Simulation summary

[PBEsol ΔSCF on r2SCAN+rVV10 geometries] dehydrated amorphous SiO₂ surface exposing strained silicon atoms and bearing 1.4 free OH groups per square nanometer, C atom (in C3H6O; bonded to 3 H and C; 0.2 Å above the adsorbate-free surface's top heavy atom) of reacted acetone (inserted into a surface Si-O bond), coverage 0.69 × 10¹⁴ cm⁻² (remark: not checked against measurements; one small patch, and a learned potential made the glass; the surface is metastable, as it has a lower form; other products may be lower): core-level C 1s binding-energy shift (relative to C bonded to 3 H and C in gaseous acetone) = -0.62 eV
[DFT (r2SCAN)] 4H-silicon carbide, nickel on the silicon site (Ni_Si), hexagonal Si site, spin moment 1 μB in charge state +1 and 2 μB in charge state 0 (remark: the carrier changes its orbital on the way; from an extrapolated curve; such barriers missed their lab check, and real ones can be far lower): ΔEb for hole capture, q = 0 (classical, from potential energy curves along the configuration coordinate) = 0.01 eV